Computed values

At the DFT-LDA level, K4Sc14Se21 (C2/m) shows a shear modulus of 27 GPa and an E of 68 GPa.
According to r²SCAN, Rb3MgAu10 (Cmmm) has a ΔEf of -0.2 eV atom⁻¹.
At the r²SCAN level, Ti3SiN2 (P63/mmc) shows a D_calc of 4.89 g/cm^3, a formation energy with respect to competing phases of 42 meV per atom, a cohesion energy of 6.23 eV atom⁻¹ and a DOS at the Fermi level of 0.39 per eV per atom.
According to the study of adsorption in HSE06 (starting from r2SCAN+rVV10's structures), the (100) surface of Lu3RhS6 (Fdd2) (slab: large) has a ΔE_H* (HSE06) of -0.08 eV.
According to r²SCAN, HfPbBi (Fddd) has a ΔEf of -0.1 eV atom⁻¹.
According to r²SCAN, BaPtSb (P-6m2, #187) has a compression modulus of 64 GPa.
According to r2SCANh, In2GeS4 (C2/m, #12) has a calculated lowest direct bandgap of 1.82 eV, a D_calc of 4.59 g/cm^3 and a formation energy with respect to competing phases of 94 meV per atom.
According to r2SCAN+rVV10, PbSnNb2S4 (P-3m1, #164) has a D_calc of 6.24 g/cm^3, a formation energy with respect to competing phases of 0 meV per atom, a cohesion energy of 5.09 eV atom⁻¹ and a DOS at the Fermi level of 0.27 per eV per atom.
According to r2SCANh, Cu16Zn7SnSi8Te16S16 (P2, #3) has a calculated band gap with SOC of 1.55 eV, a D_calc of 5.11 g/cm^3 and a formation energy with respect to competing phases of 64 meV per atom.
At the r2SCAN+rVV10 level, Ag2MgSnS4 (I-4, #82) shows a ΔEf of -0.7 eV atom⁻¹.
According to r²SCAN, the (01-12) surface of caesium nitrate (R3m, #160) (remark: perhaps lowered by a distortion) has a surface energy of 0.2 J m⁻².
At the r²SCAN level, the (0001) surface of Sc6In2N5 (P63/mmc, #194) shows a WF of 4.3 eV.
At the HSE level, Bi8Al2CrSi9O36 (Pm, #6) shows a calculated electronic band gap of 2.7 eV.
At the r²SCAN level, RuIr2Ga4Sn (Pnn2, #34) shows a volume per atom of 16 Å³ per atom.
At the HSE level, Th2CdZnAs2N2 (R-3m) shows a HSE06 frequency of the strongest IR mode of 320 cm⁻¹, a HSE06 IIR of the most intense line of 4901 km/mol per formula unit, a volume-normalised total infrared band strength at the HSE06 level of 65.06 km/mol per Å³, a HSE06 IR intensity ratio I_max/ΣI of 47 % and a highest Γ-point phonon frequency without LO–TO splitting (HSE06) of 641 cm⁻¹.
At the r2SCAN+rVV10 level, Ba2SrLa5Ga12 (R-3m, #166) shows a volume per atom of 28 Å³ per atom.
According to r²SCAN, Hf3Ge2N2 (P-3m1, #164) has a ΔEf of -1.1 eV atom⁻¹.
According to the study of a defect in HSE06 (with r2SCAN's lattice and size correction), O vacancy in Zr7SnO16 (P1) has a donor level below the CBM (HSE06) of 1.96 eV and a HSE06-calculated depth of the deepest anion vacancy defect level, measured from the nearer of the VBM and CBM of 1.96 eV.
At the r²SCAN level, dicobalt nitride (Pnnm, #58) shows a magnetic moment per atom of 0.0 Bohr magnetons per atom.
At the r²SCAN level, Mg29O28 (P4/mmm, #123) shows a calculated electronic band gap of 0.6 eV.
At the r2SCAN+U level, CoAlO3 (R-3, #148) shows a compression modulus of 263 GPa.
At the HSE level, KCuSc2S4 (R3m, #160) shows a ΔEf of -1.7 eV atom⁻¹.
According to r²SCAN, Ti12Pt2Au4C9 (R-3m, #166) has a calculated electronic band gap of 0.0 eV.
At the the study of a defect (r2SCAN, against HSE06's band edges) level, H in an interstitial position in La4V3O12(PO4) (P1, #1) shows an E_form (mid-gap Fermi level, growth conditions favoring the defect) of 0.30 eV.
At the HSE level, BeAl2SiN4 (Pc, #7) shows a calculated electronic band gap of 6.4 eV.
At the r²SCAN level, Bi2Ir2O7 (Fd-3m) shows a D_calc of 11.01 g/cm^3, a formation energy with respect to competing phases of -9 meV per atom, a cohesion energy of 4.63 eV atom⁻¹ and a DOS at the Fermi level of 0.37 per eV per atom.
According to G0W0@r2SCAN, before the exciton, Sn3GeO8 (Immm, #71) has a calculated G0W0 band gap without excitonic effects of 3.33 eV.
At the r2SCAN+U+rVV10 level, (VO)2(SO4)2·H2O (P-1, #2) shows a D_calc of 2.72 g/cm^3 and a formation energy with respect to competing phases of 43 meV per atom.
At the r²SCAN level, ThMnAsN (P4/nmm, #129) shows a shear modulus of 47 GPa and an E of 118 GPa.
At the r2SCAN+rVV10 level, Rb2C14Te3 (P1, #1) shows a magnetic moment per atom of 0.0 Bohr magnetons per atom.
According to r2SCAN+U, Ba2SrFe2O6 (I4/mmm, #139) has a magnetic moment per atom of 0.0 Bohr magnetons per atom.
According to r2SCAN+rVV10, antimony arsenide (P213, #198) has a D_calc of 5.80 g/cm^3, a formation energy with respect to competing phases of 50 meV per atom and a cohesion energy of 2.89 eV atom⁻¹. In experiments on SbAs (allemontite, R-3m), the density is 6.2 g/cm³.